Computed values

We ran r2SCANh on O6Se2Sn (space group P2_1/c, no. 14) (+1.2% biaxial strain in the (100) plane) and found that its theoretical smallest direct gap is 5.091 eV.